DFT results

Formula, Symmetry, Method, Formation energy [eV/atom]
La8RuIn2, C2/m, r2SCAN, -0.36